DFT results

HSE06 on r2SCAN geometries run on In-Zn-O in the amorphous phase (In:Zn at. ratio 5:1), In atom (bonded to 6 O at 2.13 to 2.34 Å), defect-free, melt-quenched sample 2 (remark: such values missed their lab check, which had only other elements; a learned potential made the glass) finished: quadrupole coupling C_Q of ¹¹⁵In = -101 MHz
rev-vdW-DF2 run on *CH3C(O)CHC(CH2)O + *O → *CH2C(O)CHC(CH2)O + *OH on Ru(0001) (remark: the barrier may be too low, as DFT didn't follow the whole path) finished: C-H distance in the transition state (breaking bond) = 1.56 Å, H-O distance in the transition state (forming bond) = 1.12 Å, magnitude of the transition state's imaginary frequency (rigid slab) = 506 cm-1, net Bader charge on the adsorbate in the transition state = -1.64 e, zero-point correction to the forward barrier = -0.10 eV
r2SCAN+rVV10 run on wz-Al0.67Sc0.33N with Hf and compensating vacancies on 6.25% and 2.08% of the cation lattice sites, respectively, relaxed lattice parameters and positions (zero stress), one Al28Sc16Hf3N48 SQS, no configurational averaging (remark: the same calculation in HSE06 missed its lab check) finished: calculated band gap (counting any defect levels) = 2.90 eV
dielectric-dependent range-separated hybrid r2SCAN run on Ge_Mo defect in a free-standing 2H-MoTe2 monolayer (remark: such values missed their lab check) finished: transition level above valence band (+1/0) = 0.35 eV, transition level below conduction band (+1/0) = 1.56 eV, transition level relative to the vacuum level (+1/0) = -5.05 eV, transition level above valence band (0/-1) = 1.05 eV, transition level below conduction band (0/-1) = 0.86 eV, transition level relative to the vacuum level (0/-1) = -4.35 eV
optB88-vdW//r2SCAN+rVV10 run on bare W(110) slab, reaction Hf(NMe2)4 → C8H23HfN4* + H* (by C-H scission; Hf(NMe2)4 = tetrakis(dimethylamido)hafnium) at a full inhibitor layer of HCOOH (bound by HCOOH → CHO2* + ½ H2; 7.4 per nm²), supercell area of 1.48 nm² (remark: not checked against measurements; the inhibitors move aside, over an unknown barrier) finished: transition-state energy (relative to the separated reactants) = -0.03 eV, activation barrier (from the adsorbed state) = 1.26 eV, shift of the transition-state energy by the inhibitor (inhibited less uninhibited surface, each at its best site) = 2.90 eV, reaction energy (from the separated reactants to the adsorbed products) = -1.01 eV
ωB97M-V//r2SCAN+rVV10 run on amorphous SiO2 with 4.1 OH per nm², etch step (*O)2SiF2 + HF(g) + HF(g) → (*O)SiF3 + *OH + HF(g) (HF breaking the Si-O back bond, with a second HF as the proton's relay), at a site where one Si atom starts bonded to F at 1.58, F at 1.58, O at 1.59, O at 1.61 Å, 1.45 nm² cell (remark: not checked against measurements; a better way to the gas may need less; one patch of a glass that a learned potential made; one site of one small amorphous model; the reference surface relaxed to a lower form; the surface is metastable, as it has a lower form) finished: desorption energy of the gaseous product = 0.66 eV
PBE0-D3(BJ) run on the gas-phase reaction SiH3(NHiPr) → SiH3 + NHiPr (remark: not checked against measurements) finished: bond dissociation enthalpy at 298 K = 384.6 kJ/mol, reaction entropy at 298 K and 1 bar = 169 J/(mol K)
r²SCAN run on amorphous InGaZnO4 of low density (5.24 g/cm³), O atom (bonded to 2 In and 2 Zn at 1.96 to 2.22 Å), defect-free, quenched sample 3 (remark: such values missed their lab check; a learned potential made the glass) finished: quadrupole coupling C_Q of ¹⁷O = 2.78 MHz, field-gradient asymmetry η = 0.86